DFT results

Q: What does RPBE ΔSCF on r2SCAN+rVV10 geometries give for a surface Rh atom (bonded to 9 Rh, and to Pt of the adsorbate; level with the adsorbate-free surface's top heavy atom; one of 2 alike) beside intact adsorbed Pt(MeCp)Me3 on adsorbate-free Rh(111) (coverage 1.01 per nm²) (remark: its lab check passed, but had no case like this; partly dissociated, with a bond stretched by over 18%)?
A: The EB(Rh 3d5/2) (EF = 0, calibrated to one experimental line) is 306.73 eV and the Rh 3d5/2 binding energy shift relative to the substrate peak is -0.49 eV.

Q: What does PBEsol give for the band of the Hf-Cl stretch of Cl bonded to Hf (the higher in wavenumber of 2 such; one mode per cell) at the reacting site after the step S-H* + HfCl4 → S-HfCl3* + HCl on Ge(100)-(2×1) with 0.5 ML SH and 0.5 ML H (one of each on every dimer, SH all on one side of the row) (1.3 nm² cell) (remark: not checked against measurements; the product may have lower forms)?
A: The per-cell infrared absorption intensity for light polarized normal to the surface is 40 km/mol.

Q: What does HSE06 ΔSCF on r2SCAN+rVV10 geometries give for a surface Hf atom (bonded to 6 O, and to Cl of the adsorbate; 1.2 Å below the adsorbate-free surface's top heavy atom) beside intact adsorbed BCl3 on bare monoclinic-phase HfO2 (001) substrate (coverage 0.95 per nm²) (remark: its lab check passed, but had no case like this; the surface is metastable, as it has a lower form; its calibration, in a metal, may not carry over; at best metastable, as a reacted form is lower; a bond of the surface opens; less sure for a transition metal in a compound)?
A: The Hf 4f7/2 core-level binding energy (CLBE, from the surface's pre-adsorption vacuum level, aligned to one measured peak) is 22.40 eV.

Q: What does DD-RSH-CAM give for Bi on Mg's site in rutile MgF2 in P42/mnm (remark: spin-orbit coupling matters here, and is left out; the host's gap may be too wide)?
A: The trap level Et − Ev (+1/0) is 10.01 eV, the trap depth Ec − Et (+1/0) is 4.21 eV, the trap level Et − Ev (0/-1) is 11.24 eV, the trap depth Ec − Et (0/-1) is 2.97 eV, the trap level Et − Ev (-3/-4) is 13.10 eV and the trap depth Ec − Et (-3/-4) is 1.12 eV.

Task: estimate the r2SCAN+rVV10 result for a shorted metal-ferroelectric-metal structure of Pca2_1 Hf0.5Zr0.5O2(111) with Re(0001) as top and bottom electrodes (6 cation planes thick, ordered alloy, hcp Re strained to fit the film, abrupt single-domain model, polarization counted from cubic fluorite) (remark: the same calculation in HSE06 missed its lab check).
Answer: electron barrier height for polarization directed away from the interface 1.64 eV, φBn at the interface where P points from the film into the electrode 1.80 eV, hole injection barrier at the electrode from which the polarization points away 2.94 eV and hole injection barrier at the electrode to which the polarization points 2.79 eV

Task: estimate the rev-vdW-DF2 result for Si3H8* → SiH3SiHSiH3* + H* on CoSi(100) (Co/Si-terminated) with 3.2 nm⁻² of preadsorbed N,N'-dimethylacetamidinate (1.56 nm² cell, Me-amd: N,N'-dimethylacetamidinate) (remark: this method missed its lab check on clean surfaces' barriers; the layer has a lower arrangement that the search missed; the barrier may be far too high, as the path may not begin at the reactant's lowest pose).
Answer: transition-state level on the energy profile, with the gas-phase reactant as zero 0.33 eV

Task: estimate the r2SCAN on r2SCAN+rVV10 geometries result for an S atom (bonded to O of the surface; accepting an H bond from O) of adsorbed atomic S on (0001) surface of α-quartz (SiO2) with 9.7 geminal silanol groups per nm² (coverage 0.70 per nm²) (remark: at best metastable, as a reacted form is lower).
Answer: net Bader charge of the sulfur atom in the ground state -0.12 e, q_Bader(S) with the core hole (hole charge included) 0.34 e and screening electrons gained by the adsorbate with the core hole (Bader count, which overstates charge transfer) 0.54

Task: estimate the PW6B95-D3(BJ)//ωB97X-D3(BJ) result for the gas-phase abstraction ScCp2Cl + H → ScCp2 + HCl (remark: the same calculation in ωB97M-V missed its lab check on transition metals' reaction enthalpies).
Answer: ΔH_rxn at 298 K 56.1 kJ mol⁻¹

Task: estimate the rev-vdW-DF2 result for the reaction SiClCH3* → SiCH3* + Cl* on Ni/Si-terminated NiSi(010) (axes b < a < c) (remark: not checked against measurements).
Answer: ΔEr (each adsorbed species calculated separately) -0.25 eV

Q: What does r2SCAN ΔSCF give for an O atom (neighbours Ga at 1.82 Å (which has 4 O), Ga at 1.83 Å (4 O), Zn at 1.96 Å (4 O)) in amorphous gallium zinc oxide with an atomic Ga:Zn ratio of 1:1 (defect-free, quenched sample 3) (remark: not checked against measurements; a learned potential made the glass)?
A: The O 1s core-level binding energy shift relative to the O average in the defect-free film is 0.07 eV.

Q: What does a collision-limit estimate on PBE0-D3(BJ) give for the gas-phase reaction Ca(OMe)2 → Ca(OMe) + OMe (remark: not checked against measurements)?
A: The upper bound on log10(k∞/s⁻¹) at 200 °C is -24.1, the upper bound on log10(k∞/s⁻¹) at 300 °C is -16.9 and the upper bound on log10(k∞/s⁻¹) at 400 °C is -11.8.

Task: estimate the r2SCAN with semicore states result for amorphous In-Ga-Zn oxide (In:Ga:Zn = 4:1:1) (defect-free) (remark: such values missed their lab check; a learned potential made the glass).
Answer: highest average absolute ⁶⁷Zn quadrupole coupling constant C_Q of 7 quenched models 31.6 MHz, 1σ dispersion of the mean absolute C_Q(⁶⁷Zn) over 7 quenched samples 4.2 MHz, mean size of the quadrupole coupling C_Q of ⁷¹Ga, mean over 7 quenched samples 17.2 MHz, average magnitude of the ⁷¹Ga quadrupole coupling constant C_Q, minimum of 7 quenched samples 14.9 MHz, mean size of the quadrupole coupling C_Q of ⁷¹Ga, highest of 7 quenched samples 19.3 MHz and 1σ spread in mean magnitude of C_Q for ⁷¹Ga between 7 independently quenched samples 1.7 MHz